DFT results

ZrHfN2O (I4mm) (at 9 GPa) was studied in DFT (r2SCAN) (remark: without LO-TO splitting), where its ω_max(Γ) equals 847 cm⁻¹.